When SiHF3 adsorbed on Ru(0001) is calculated with RPBE//rev-vdW-DF2 (remark: the same calculation in rev-vdW-DF2 missed its lab check), the adsorption energy (negative if bound) is 0.16 eV and the formation energy (against HF(g), SiH4(g) and H2(g)) is -3.36 eV.